{"compound": "α-cristobalite SiO2(101) terminated by 4.9 non-geminal single silanol groups per nm²", "system": "reaction O-GaEt2* + OH → O-GaEt(OH)* + Et (ligand's substitution by a radical; following O-H* + GaEt3 → O-GaEt2* + C2H6; the grafted Ga is bonded to one O and one OH of the surface), cell cross-section 1.63 nm² parallel to the surface", "method": "HSE06-D3(BJ)//r2SCAN+rVV10", "remark": "not checked against measurements; an electron probably moves on adsorption; the surface has already gained unpaired spins", "pre-reaction adsorption energy, negative when bound [eV]": -2.11}